Computed values

Compound & Space group & System & Method & VBM depth below vacuum [eV] \\
\hline
Pb$_3$Sn$_2$S$_3$Se$_2$(1 0 0) slab & I4mm & 8.4 Å thick & HISS & 4.97 \\